compound & space group & case & functional & remark & relative surface-state contribution to the ballistic conductance (states with over 75% weight within 5 Å of the surface) [%] \\
\hline
NiSi & #62 & freestanding 3.06-nm-thick (001)-oriented thin film, 44 atomic layers, both faces Si-terminated and cut 0.59 Å above the next Ni layer, 300 K, current along [010], by projection on atomic spheres & r2SCAN meta-GGA & a slightly lower magnetic state may exist & 7 \\
PtAl & #198 & freestanding 2.93-nm-thick (100)-oriented thin film, 24 atomic layers, both faces Al/Pt-terminated and cut 0.92 Å above the next Al/Pt layer, 300 K, current along the more conductive in-plane <100> axis, by projection on atomic spheres & r2SCAN meta-GGA & - & 43 \\
Ta & Im-3m & free-standing 2.98 nm thick (100) film, 18 atomic layers, 300 K, current along [001], by projection on atomic spheres & r2SCAN meta-GGA & - & 2 \\